Simulation summary

We ran r2SCAN meta-GGA on tetragonal Zr2CaON2 (No. 129) and found that its magnetic moment is 0.0 μ_B/atom. When orthorhombic Pd8MgSb2 (No. 71) is calculated with r2SCAN meta-GGA, the ρ is 10.19 g cm⁻³, the energy above the convex hull of competing phases is 8 meV per atom, the cohesive energy is 4.06 eV atom⁻¹ and the DOS(E_F) is 0.29 per eV per atom. When the (110) face of orthorhombic Nb2O5 (No. 59) is calculated with r2SCAN+rVV10, the surface energy σ is 0.9 J/m^2. We ran r2SCAN meta-GGA on hexagonal Ti2Zr3Ge3 (No. 193) and found that its theoretical bandgap energy is 0.0 eV.